Computed values

r2SCAN+rVV10 predicts that a freestanding (111)-oriented ZrO2 thin film 6 cation layers thick, cut from the ferroelectric orthorhombic Pca2_1 phase (polar axis c, with 1 × (OH⁻ added on the positive face and H⁺ added on the negative face), doped with 1 Si for Zr per 46 Å² cell, dopants in the outermost cation layer at the polarization's negative face) (remark: not checked against measurements; includes a lasting rearrangement of the host) has an avg. effective CN of Si of 4.0, a mean Si–ligand bond length of 1.641 Å, an average net Bader charge per Si atom of 3.20 e and a mean change of the bond vectors well away from the dopants of 0.01 Å.